SOGGA11 gives Ag5BiF8 (space group C2/m) a calculated min. direct gap of 2.156 eV.
AM05 gives Ru7Ag (space group #123) a calculated band gap of 0.00 eV.
DFT-PBEsol gives K2CsH6N3 (space group #8) a calculated band gap of 2.04 eV.
DFT-r2SCAN gives ZnCu2I4 (space group #121) (+2% uniaxial strain parallel to [100]) an ε_s of 6.6.